First-principles data

Cs3(HF2)2I [Amm2, No. 38] by r²SCAN+rVV10, with polar phonons by Feynman's polaron → electron large-polaron effective mass 1.293 m_e
MgAu8 [P-31m, No. 162] by DFT (r2SCAN) → magnetization M 0.00 Bohr magnetons per atom